* amorphous SiO₂ slab bearing 4.1 OH per square nanometer of surface, band of the Hf-Cl stretch of Cl bonded to Hf (mixed with the torsion of OH bonded to Si; 2 modes per cell) at the reacting site after the step O-H* + HfCl4 → O-HfCl3* + HCl, 1.5 nm² cell: PBEsol (remark: not checked against measurements; one small patch, and a learned potential made the glass; the product may have lower forms; less sure, as it couples to atoms that were held; rough, from few k-points) I_IR per cell (in-plane, x + y) 110 km/mol